Ga6ZnCa2 [C2/m], neutral gallium antisite on the zinc site (Ga_Zn), calculated in a cell of 36 atoms | DFT-HSE06 | average DOS within approximately ±0.4 eV of the Fermi level 0.281 states/eV per atom
PtIr3 [P4/mmm] | DFT-HSE06 | average DOS within approximately ±0.4 eV of the Fermi level 0.814 states/eV per atom
W5Ta7 [Cmmm], neutral tungsten antisite on the tantalum site (W_Ta) (next to 8 Ta), calculated in a cell of 24 atoms | DFT-HSE06 | average DOS within approximately ±0.4 eV of the Fermi level 0.663 states/eV per atom
Zn2Au10Sr [P-1] | DFT-PBEsol | average DOS within approximately ±0.4 eV of the Fermi level 0.292 states/eV per atom